Simulation summary

[PBEsol on HSE06 geometries] beta-Si3N4 [P63/m], N on Si's site, charge +2, spin 1/2, about Cs symmetry, nucleus: N with 3 Si at 1.72 to 1.73 Å, 2.8 Å from the atom with the most spin, mean of 2 alike: isotropic ¹⁴N hyperfine coupling a = 0.77 MHz, axial ¹⁴N hyperfine coupling b (A∥ = a + 2b) = 1.36 MHz, quadrupole coupling eQVzz/h of ¹⁴N = -2.09 MHz, net spin on the atom (in its Voronoi cell) = 0.022 electrons